formula; space group; method; result
monoclinic C2H4F7OSb; P21/c; r2SCAN+rVV10; "size of the O NMR quadrupolar coupling C_Q 7.57 MHz; highest-frequency O NQR line 2.15 MHz"
KCuCoSe3; P21/m; DFT (r2SCAN); "size of the Cu NMR quadrupolar coupling C_Q 17.8 MHz; highest-frequency Cu NQR line 9.85 MHz; EFG tensor eigenvalue V_zz for Co 1.28 ×10²¹ V/m²; Co quadrupolar asymmetry parameter η_Q 0.12; size of the Co NMR quadrupolar coupling C_Q 13.0 MHz; highest-frequency Co NQR line 2.79 MHz"